Computed values

tetragonal intermetallic MgTiTa [P4/nmm] by r2SCAN+SOC -> density of states within about 0.4 eV of the Fermi level 0.910 states/eV per atom
tetragonal Ti4Hf3C3N4 [I4mm], O-on-N substitution (site 2 of 4), with 25% oxygen by M11-L -> density of states within about 0.4 eV of the Fermi level 0.385 states/eV per atom
rhombohedral intermetallic Sr5InAl8 [R-3m], Ba-on-Sr substitution (18-fold site), substituted fraction x = 1/20 by optB88-vdW -> density of states within about 0.4 eV of the Fermi level 0.462 states/eV per atom
orthorhombic lutetium tin oxide (Lu5Sn3O) [Fmmm], N-on-O substitution, substituted fraction x = 1/4 by GAM -> density of states within about 0.4 eV of the Fermi level 0.586 states/eV per atom